Simulation summary

formula; symmetry; theory; remark; maximum zone-center phonon frequency (no LO-TO splitting) [cm⁻¹]
SrAl2S4; No. 97; PET-MAD-S 1.6 (machine-learned potential); without LO-TO splitting; 519
In2PAs; No. 156; GFN1-xTB (tight binding); without LO-TO splitting; 342
Li2Bi2O2SSe; No. 99; SevenNet-l3i5+D3(BJ) (machine-learned potential); without LO-TO splitting; 509
RuCo2Ni; No. 8; PET-OMat-S (machine-learned potential); without LO-TO splitting; 255
K2RuI6; No. 225; MACE-MPA-0 (machine-learned potential); without LO-TO splitting; 145
Ag3InSe2; No. 155; SevenNet-l3i5 (machine-learned potential); without LO-TO splitting; 145
Zn9Se8; No. 225; SevenNet-l3i5 (machine-learned potential); without LO-TO splitting; 203
MgHgGe2As4; No. 82; GGA-PBEsol; without LO-TO splitting; 292